rhombohedral WTi2C2 in R3m was studied in HSE06, where its bulk modulus equals 267 GPa.
Within PET-OMAD-S (machine-learned potential), Li2SiSe3 in Cmc21 is found to have a bulk modulus of 31 GPa.